First-principles data

vdW-DF3-opt2 predicts that the Ti2NbSn(001) surface in Cmcm (film thickness 9.4 Å) (remark: doubtful: it includes the strain energy of another functional's geometry) has an E_surf of 1.9 J m-2.

SevenNet-l3i5 (machine-learned potential) gives the (001) surface of TiNiP in Pnma (10.3 Å film) an E_surf of 1.8 J m-2.

DFT (LDA) gives the (110) surface of RhPdZnAl in P4mm (8.5 Å film) (remark: doubtful: it includes the strain energy of another functional's geometry) an E_surf of 1.9 J m-2.

MACE-MPA-0 (machine-learned potential) gives the (110) surface of Ti4AlSb in C2/m (13.6 Å film) an E_surf of 1.7 J m-2.

DFT-PBEsol gives the (110) surface of Nb4N5 in I4/m (9.7 Å film) an E_surf of 2.5 J m-2.

DFT-HSE06 predicts that the Mg2Pb2SnS5(11-20) surface in R3m (film thickness 7.9 Å) (remark: doubtful: the cells may differ in a second way, such as a distortion that only some of them made, so their differences needn't come from the stated change) has an E_surf of 0.2 J m-2.

DFT-PBEsol predicts that the (0001) surface of MgCrO3 in R-3 (9.1 Å film) has an E_surf of 0.8 J m-2.

r2SCAN+D3(BJ) predicts that the Cu8Sn(001) surface in I4/mmm (film thickness 3.7 Å) has an E_surf of 1.8 J m-2.